Computed values

r2SCAN predicts that the MoVTiN3 (11-23) surface in R3, rhombohedral has a γ_surf of 3.0 J m⁻².
r2SCAN gives the (01-12) surface of Ca7GeTe8F48 in R3m a γ_surf of 0.2 J m⁻².